crystal, case, functional, remark, BDE at 0 K [eV]
gas-phase dissociation CoCp(C2Me2)(CO) → CoCp(CO) + MeC≡CMe, C2Me2: 2-butyne, B2GP-PLYP-D3(BJ)//ωB97X-D3(BJ), not checked against measurements, 1.86
gas-phase dissociation Nb(iPr)F4 → Nb(iPr)F3 + F, -, B2GP-PLYP-D3(BJ)//ωB97X-D3(BJ), not checked against measurements, 5.40